Computed values

crystal, case, method, remark, ΔBE(Si 2p) vs. the interior mean of defect-free Si [eV]
nitrided SiO₂ film on the Si(001) substrate, "Si atom (bonded to 1 H at 1.63 Å, 1 O at 1.64 Å and 2 Si at 2.33 Å; bonded to the added H; 1.3 Å into the Si from the interface) at a regular Si-Si bond with added H (charge +1; 1.2 Å into the Si from the interface) in a stack", HSE06 ΔSCF, atoms' shifts narrowly missed their lab check; one small model of the interface; the frozen core made Si's shifts 12% too large in test molecules, 2.14